PBEsol ΔSCF on r2SCAN+rVV10 geometries run on bare Co(0001), surface Co atom (bonded to H and 9 Co; level with the adsorbate-free surface's top heavy atom; one of 2 alike) beside reacted PH3 (split into PH2 (on Co) and H (on Co)), coverage 1.19 per nm² (remark: its lab check passed, but had no case like this; other products may be lower; about the mean of a spin-split line) finished: Co 2p3/2 BE shift from the substrate signal = -0.16 eV